DFT (r2SCAN) predicts that Ag2MgGeS4 in I-4 has an electron effective mass of 0.22 m0.